compound  case  theory  remark  ΔE between final and initial polarization states, E_final − E_initial, with dopants kept on their original sites [meV per formula unit]  ½ΔP on switching, c-axis component [μC cm⁻²]
polar Pca2₁ phase of ZrO2 with 6.25 cat.% Ce  biaxially strained (-2%) (111) film, single Zr30Ce2O64 SQS, coherent polarization reversal through the tetragonal structure  r2SCAN  not checked against measurements  7.7  52.8
polar Pca2₁ phase of Hf0.5Zr0.5O2 with 6.25 cat.% Te  stress-free, one SQS (Hf15Zr15Te2O64), homogeneous switching, polar layers become spacers and spacers become polar  LDA  not checked against measurements  0.0  52.5
polar orthorhombic (Pca21) ZrO2 with La on 6.25% of the cation sites, Si on 3.12% of the cation sites and compensating vacancies on 1.56% of the O sites  stress-free, one quasi-random Zr29La2SiO63 cell, uniform polarization reversal through the tetragonal structure  r2SCAN  not checked against measurements  30.4  38.1
vacancy-compensated Ca-doped Pca2₁ Hf0.5Zr0.5O2, Ca on 3.12% of cation sites and vacancies on 1.56% of O sites  (111) layer under equibiaxial strain of +2%, one Zr16Hf15CaO63 special quasi-random cell, domain-wall-free switching with interchange of spacer and polar sublayers  PBEsol  not checked against measurements  10.6  45.6
vacancy-compensated Ba-doped Pca2₁ HfO2, Ba on 9.38% of cation sites and vacancies on 4.69% of O sites  stress-free, one SQS (Hf29Ba3O61), homogeneous switching, polar layers become spacers and spacers become polar  r2SCAN  not checked against measurements; a more distorted form of the stress-free polar phase is lower; includes an atom's hop to another site  7.5  40.8
polar orthorhombic (Pca21) HfO2 with Y on 3.12% of the cation sites and Ta on 3.12% of the cation sites  stress-free, one quasi-random Hf30YTaO64 cell, uniform polarization reversal with the polar and spacer layers swapping roles  r2SCAN  not checked against measurements  0.3  51.7
polar o-Hf0.5Zr0.5O2 co-doped on the cation sublattice with Lu (6.25%) and Ta (6.25%)  stress-free, one SQS (Hf14Zr14Lu2Ta2O64), homogeneous switching, polar layers become spacers and spacers become polar  r²SCAN+rVV10  not checked against measurements  -1.8  53.7
polar o-ZrO2 co-doped on the cation sublattice with Al (12.5%) and Ta (12.5%)  stress-free, one SQS (Zr24Al4Ta4O64), homogeneous switching, polar layers become spacers and spacers become polar  LDA  not checked against measurements  7.2  44.6
polar orthorhombic (Pca21) HfO2 with Zr on 75% of the cation sites, with the dopants filling adjacent cation planes in turn, normal to the polar phase's b axis  stress-free, Zr24Hf8O64 cell, uniform polarization reversal with the polar and spacer layers swapping roles  PBEsol  not checked against measurements  0.0  54.5
vacancy-compensated Mg-doped Pca2₁ Hf0.5Zr0.5O2, Mg on 3.12% of cation sites and vacancies on 1.56% of O sites  (111) layer under equibiaxial strain of +3%, one Zr16Hf15MgO63 special quasi-random cell, domain-wall-free switching with interchange of spacer and polar sublayers  r2SCAN  not checked against measurements  7.0  37.0
polar HfO2 (Pca2_1, No. 29) with 12.5% overall cation-site Y occupancy built up by successively filling adjacent cation layers parallel to the bc plane and 3.12% of the O positions left empty to compensate  stress-free Hf28Y4O62 supercell, uniform polarization switching through the Pbcm phase, oxygen passing through the cation planes  PBEsol  not checked against measurements  33.6  67.8
polar orthorhombic (Pca21) Hf0.5Zr0.5O2 with Ge on 6.25% of the cation sites  stress-free, one quasi-random Hf15Zr15Ge2O64 cell, uniform polarization reversal with the polar and spacer layers swapping roles  r²SCAN+rVV10  not checked against measurements  0.1  44.2
polar Pca2₁ phase of Hf0.5Zr0.5O2 with 6.25 cat.% Si  stress-free, one SQS (Hf15Zr15Si2O64), homogeneous switching, polar layers become spacers and spacers become polar  r2SCAN  not checked against measurements  -2.1  37.9
vacancy-compensated Mg-doped Pca2₁ HfO2, Mg on 3.12% of cation sites and vacancies on 1.56% of O sites  (111) layer under equibiaxial strain of +2%, one Hf31MgO63 special quasi-random cell, domain-wall-free switching with interchange of spacer and polar sublayers  LDA  not checked against measurements  14.0  49.0
Y–Ga co-doped polar o-phase Hf0.5Zr0.5O2 (Pca2_1) with Y on 3.12% and Ga on 3.12% of cation sites, compensated by vacancies on 1.56% of O sites  stress-free, one SQS (Hf15Zr15YGaO63), homogeneous switching, polar layers become spacers and spacers become polar  LDA  not checked against measurements  15.4  50.8
HfO2 (polar orthorhombic, Pca2_1) with Zr on 25% of cation sites, dopants filling adjacent cation planes in turn, the planes perpendicular to the orthorhombic c axis of the polar phase  zero stress, Hf24Zr8O64 supercell, homogeneous switching with the polar and spacer layers exchanging roles  LDA  not checked against measurements  0.0  56.7